First-principles data

pristine (111) facet of Ag, ordered monolayer of the carboxylic acid C7HF5O2 (R-COOH → RCOO* + ½ H2, R = pentafluorophenyl), molecular coverage 3.97 nm⁻², 2 per periodic cell by BEEF-vdW on rev-vdW-DF2 geometries (remark: not checked against measurements) -> average reaction energy per adsorbate (uncoated surface and gas as reference, negative = favourable) -0.52 eV, work function of the bare surface 4.64 eV
clean monoclinic ZrO2(-111), ordered monolayer of the phosphonic acid C7H9O3P (R-PO(OH)2 → RPO3H* + H*, R = benzyl, H* on a surface anion), molecular coverage 4.51 nm⁻², 2 per periodic cell by rev-vdW-DF2 (remark: not checked against measurements; a proton has passed between the heads, so the equation gives their average form) -> average reaction energy per adsorbate (uncoated surface and gas as reference, negative = favourable) -2.80 eV, area-normalized reaction energy with respect to the uncoated substrate and the vapor (negative values favorable) -12.6 eV/nm²
bare RuAl(110), ordered monolayer of the alkyne C6H10 (R-C≡CH → RCC* + ½ H2, R = butyl), 3.19 molecules per nm², 2 per cell by r²SCAN+rVV10 on rev-vdW-DF2 geometries (remark: not checked against measurements; r2SCAN+rVV10's magnetism here may be an artefact) -> average reaction energy per adsorbate (uncoated surface and gas as reference, negative = favourable) -2.60 eV, work function of the bare surface 4.82 eV
bare (100)-oriented TiN surface, ordered monolayer of the amine C4H11N (R-NH2 → RNH2*, R = butyl), molecular coverage 3.74 nm⁻², 1 per periodic cell by BEEF-vdW on rev-vdW-DF2 geometries (remark: not checked against measurements) -> average reaction energy per adsorbate (uncoated surface and gas as reference, negative = favourable) -0.74 eV, work function of the bare surface 3.15 eV
bare Al(111), ordered monolayer of the carboxylic acid C7H6O2 (R-COOH → RCOO* + ½ H2, R = phenyl), 3.63 molecules per nm², 1 per cell by r²SCAN+rVV10 on rev-vdW-DF2 geometries (remark: not checked against measurements; a thicker slab binds a little more weakly) -> average reaction energy per adsorbate (uncoated surface and gas as reference, negative = favourable) -2.11 eV
bare rutile TiO2(110), ordered monolayer of the thiol C11H22S (R-SH → RS* + H*, R = undec-10-enyl, H* on a surface anion), molecular coverage 2.61 nm⁻², 1 per periodic cell by BEEF-vdW on rev-vdW-DF2 geometries (remark: not checked against measurements; sensitive to the slab's thickness; protons moved, so the layer isn't quite the equation's product) -> average reaction energy per adsorbate (uncoated surface and gas as reference, negative = favourable) -1.25 eV
Ge(111) with a full monolayer of atomic H in atop positions, ordered monolayer of the alkyne C14H26 (Ge-H* + R-C≡CH → Ge-CH=CHR*, R = dodecyl), molecular coverage 4.81 nm⁻², 2 per periodic cell by optB88-vdW on rev-vdW-DF2 geometries (remark: not checked against measurements) -> average reaction energy per adsorbate (uncoated surface and gas as reference, negative = favourable) -3.35 eV
bare tetragonal SrTiO3(001), TiO2-ended, ordered monolayer of the phosphonic acid C12H27O3P (R-PO(OH)2 → RPO3H* + H*, R = dodecyl, H* on a surface anion), molecular coverage 4.95 nm⁻², 3 per periodic cell by optB88-vdW on rev-vdW-DF2 geometries (remark: not checked against measurements; a proton has passed between the heads, so the equation gives their average form) -> average reaction energy per adsorbate (uncoated surface and gas as reference, negative = favourable) -3.96 eV
bare Ir(111), ordered monolayer of the phosphonic acid C8H19O3P (R-PO(OH)2 → RPO3* + H2, R = octyl), 5.24 molecules per nm², 1 per cell by BEEF-vdW on rev-vdW-DF2 geometries (remark: not checked against measurements; a thicker slab probably binds a little more strongly) -> average reaction energy per adsorbate (uncoated surface and gas as reference, negative = favourable) -0.70 eV
pristine (111) facet of Ni, ordered monolayer of the alkyne C8H6 (R-C≡CH → RCC* + ½ H2, R = phenyl), molecular coverage 4.81 nm⁻², 2 per periodic cell by r²SCAN+rVV10 on rev-vdW-DF2 geometries (remark: not checked against measurements) -> average reaction energy per adsorbate (uncoated surface and gas as reference, negative = favourable) -2.29 eV, work function of the bare surface 5.02 eV
pristine (111) facet of Rh, ordered monolayer of the alcohol C12H26O (R-OH → RO* + ½ H2, R = dodecyl), molecular coverage 5.36 nm⁻², 1 per periodic cell by BEEF-vdW on rev-vdW-DF2 geometries (remark: not checked against measurements) -> average reaction energy per adsorbate (uncoated surface and gas as reference, negative = favourable) -0.72 eV, work function of the bare surface 5.36 eV
bare rutile SnO2(110), ordered monolayer of the amine C18H39N (R-NH2 → RNH2*, R = octadecyl), molecular coverage 2.33 nm⁻², 1 per periodic cell by optB88-vdW on rev-vdW-DF2 geometries (remark: not checked against measurements; sensitive to the slab's thickness) -> average reaction energy per adsorbate (uncoated surface and gas as reference, negative = favourable) -4.09 eV
pristine (110) facet of Nb, ordered monolayer of the thiol C10H5F17S (R-SH → RS* + ½ H2, R = 1H,1H,2H,2H-perfluorodecyl), molecular coverage 3.72 nm⁻², 2 per periodic cell by BEEF-vdW on rev-vdW-DF2 geometries (remark: not checked against measurements) -> average reaction energy per adsorbate (uncoated surface and gas as reference, negative = favourable) -3.20 eV, work function of the bare surface 4.67 eV
bare (10-10)-oriented GaN surface, ordered monolayer of the carboxylic acid C12H22O2 (R-COOH → RCOO* + H*, R = undec-10-enyl, H* on a surface anion), molecular coverage 2.43 nm⁻², 2 per periodic cell by r²SCAN+rVV10 on rev-vdW-DF2 geometries (remark: not checked against measurements) -> average reaction energy per adsorbate (uncoated surface and gas as reference, negative = favourable) -4.43 eV
bare WC(0001), ending in W, ordered monolayer of the thiol C12H26S (R-SH → RS* + ½ H2, R = dodecyl), 5.47 molecules per nm², 2 per cell by rev-vdW-DF2 (remark: not checked against measurements) -> average reaction energy per adsorbate (uncoated surface and gas as reference, negative = favourable) -3.12 eV, area-normalized reaction energy with respect to the uncoated substrate and the vapor (negative values favorable) -17.1 eV/nm², work function of the bare surface 5.11 eV
bare Pt(111), ordered monolayer of the sulfonic acid C6H6O3S (R-SO3H → RSO3* + ½ H2, R = phenyl), 3.75 molecules per nm², 1 per cell by BEEF-vdW on rev-vdW-DF2 geometries (remark: not checked against measurements; includes a rearrangement of the surface) -> average reaction energy per adsorbate (uncoated surface and gas as reference, negative = favourable) -0.30 eV
bare (110)-oriented NiAl surface, ordered monolayer of the thiol C8H18S (R-SH → RS* + ½ H2, R = octyl), molecular coverage 3.46 nm⁻², 2 per periodic cell by rev-vdW-DF2 (remark: not checked against measurements) -> average reaction energy per adsorbate (uncoated surface and gas as reference, negative = favourable) -1.79 eV, area-normalized reaction energy with respect to the uncoated substrate and the vapor (negative values favorable) -6.2 eV/nm², work function of the bare surface 4.91 eV
pristine (111) facet of Au, ordered monolayer of the carboxylic acid C7H5F9O2 (R-COOH → RCOO* + ½ H2, R = 1H,1H,2H,2H-perfluorohexyl), molecular coverage 2.29 nm⁻², 1 per periodic cell by r²SCAN+rVV10 on rev-vdW-DF2 geometries (remark: not checked against measurements; without the herringbone reconstruction) -> average reaction energy per adsorbate (uncoated surface and gas as reference, negative = favourable) -0.34 eV, work function of the bare surface 5.29 eV
bare Mo(110), ordered monolayer of the amine C6H7N (R-NH2 → RNH2*, R = phenyl), 3.58 molecules per nm², 1 per cell by BEEF-vdW on rev-vdW-DF2 geometries (remark: not checked against measurements; a ring has leant over, and binds through its carbons) -> average reaction energy per adsorbate (uncoated surface and gas as reference, negative = favourable) -0.46 eV
pristine (0001) facet of Re, ordered monolayer of the thiol C8H18S (R-SH → RS* + ½ H2, R = octyl), molecular coverage 3.81 nm⁻², 1 per periodic cell by BEEF-vdW on rev-vdW-DF2 geometries (remark: not checked against measurements) -> average reaction energy per adsorbate (uncoated surface and gas as reference, negative = favourable) -2.22 eV, work function of the bare surface 5.24 eV
pristine (0001) facet of Ti, ordered monolayer of the thiol C6H6S (R-SH → RS* + ½ H2, R = phenyl), molecular coverage 3.37 nm⁻², 1 per periodic cell by BEEF-vdW on rev-vdW-DF2 geometries (remark: not checked against measurements; r2SCAN+rVV10's magnetism here may be an artefact; a ring has leant over, and binds through its carbons; without spin, though the layer may be magnetic) -> average reaction energy per adsorbate (uncoated surface and gas as reference, negative = favourable) -2.83 eV
bare RuO2(110), ordered monolayer of C6H6O (R-OH → RO* + H*, R = phenyl, H* on a surface anion), 3.4 molecules per nm², 2 per cell by optB88-vdW on rev-vdW-DF2 geometries (remark: not checked against measurements; r2SCAN+rVV10's magnetism here may be an artefact; without spin, though the layer may be magnetic) -> average reaction energy per adsorbate (uncoated surface and gas as reference, negative = favourable) -2.28 eV
hydroxyl-terminated monoclinic HfO2(-111) (2.3 terminal + 2.3 bridging OH per nm²), ordered monolayer of the silanetriol C8H20O3Si (O-H* + R-Si(OH)3 → O-Si(OH)2R* + H2O, R = octyl), molecular coverage 2.29 nm⁻², 1 per periodic cell by BEEF-vdW on rev-vdW-DF2 geometries (remark: not checked against measurements; the silanes aren't cross-linked; protons moved, so the layer isn't quite the equation's product; includes a rearrangement of the surface) -> average reaction energy per adsorbate (uncoated surface and gas as reference, negative = favourable) -1.65 eV
pristine (100) facet of Cu, ordered monolayer of the phosphonic acid C6H6F9O3P (R-PO(OH)2 → RPO3H* + ½ H2, R = 1H,1H,2H,2H-perfluorohexyl), molecular coverage 3.16 nm⁻², 1 per periodic cell by r²SCAN+rVV10 on rev-vdW-DF2 geometries (remark: not checked against measurements) -> average reaction energy per adsorbate (uncoated surface and gas as reference, negative = favourable) -2.32 eV, work function of the bare surface 4.66 eV
OH-saturated 4H-SiC(0001), each outermost Si carrying one OH, ordered monolayer of the aminosilane C16H37NSi (O-H* + R-SiMe2(NMe2) → O-SiMe2R* + HNMe2, R = dodecyl), molecular coverage 3.05 nm⁻², 1 per periodic cell by optB88-vdW on rev-vdW-DF2 geometries (remark: not checked against measurements; on the hexagonally stacked one of this polytype's two terraces; the reference surface relaxed to a lower form) -> average reaction energy per adsorbate (uncoated surface and gas as reference, negative = favourable) -1.38 eV
pristine (110) facet of Ta, ordered monolayer of the phosphonic acid C6H6F9O3P (R-PO(OH)2 → RPO3H* + ½ H2, R = 1H,1H,2H,2H-perfluorohexyl), molecular coverage 3.72 nm⁻², 2 per periodic cell by r²SCAN+rVV10 on rev-vdW-DF2 geometries (remark: not checked against measurements) -> average reaction energy per adsorbate (uncoated surface and gas as reference, negative = favourable) -3.80 eV, work function of the bare surface 5.01 eV
bare (10-10)-oriented AlN surface, ordered monolayer of the phosphonic acid C6H2F5O3P (R-PO(OH)2 → RPO3H* + H*, R = pentafluorophenyl, H* on a surface anion), molecular coverage 3.24 nm⁻², 2 per periodic cell by BEEF-vdW on rev-vdW-DF2 geometries (remark: not checked against measurements; protons moved, so the layer isn't quite the equation's product) -> average reaction energy per adsorbate (uncoated surface and gas as reference, negative = favourable) -6.70 eV
uncovered (10-10) surface of hexagonal wurtzite-type ZnO, ordered monolayer of the sulfonic acid C10H5F17O3S (R-SO3H → RSO3* + H*, R = 1H,1H,2H,2H-perfluorodecyl, H* on a surface anion), molecular coverage 1.99 nm⁻², 1 per periodic cell by r²SCAN+rVV10 on rev-vdW-DF2 geometries (remark: not checked against measurements) -> average reaction energy per adsorbate (uncoated surface and gas as reference, negative = favourable) -3.78 eV
pristine (111) facet of Pd, ordered monolayer of the thiol C10H5F17S (R-SH → RS* + ½ H2, R = 1H,1H,2H,2H-perfluorodecyl), molecular coverage 3.81 nm⁻², 1 per periodic cell by rev-vdW-DF2 (remark: not checked against measurements; r2SCAN+rVV10's magnetism here may be an artefact) -> average reaction energy per adsorbate (uncoated surface and gas as reference, negative = favourable) -2.18 eV, area-normalized reaction energy with respect to the uncoated substrate and the vapor (negative values favorable) -8.3 eV/nm², work function of the bare surface 5.59 eV
β-Ga2O3, clean (010) surface, ordered monolayer of the amine C6H7N (R-NH2 → RNH2*, R = phenyl), molecular coverage 4.37 nm⁻², 3 per periodic cell by BEEF-vdW on rev-vdW-DF2 geometries (remark: not checked against measurements; the uncoated surface has a lower, rebuilt form) -> average reaction energy per adsorbate (uncoated surface and gas as reference, negative = favourable) -1.23 eV
bare CoSi2(111), ending in a Si-Co-Si trilayer, ordered monolayer of the thiol C4H10S (R-SH → RS* + ½ H2, R = butyl), 4.1 molecules per nm², 2 per cell by r²SCAN+rVV10 on rev-vdW-DF2 geometries (remark: not checked against measurements) -> average reaction energy per adsorbate (uncoated surface and gas as reference, negative = favourable) -1.73 eV, work function of the bare surface 5.34 eV
bare (100)-oriented MgO surface, ordered monolayer of the sulfonic acid C10H5F17O3S (R-SO3H → RSO3* + H*, R = 1H,1H,2H,2H-perfluorodecyl, H* on a surface anion), molecular coverage 3.79 nm⁻², 2 per periodic cell by r²SCAN+rVV10 on rev-vdW-DF2 geometries (remark: not checked against measurements) -> average reaction energy per adsorbate (uncoated surface and gas as reference, negative = favourable) -3.25 eV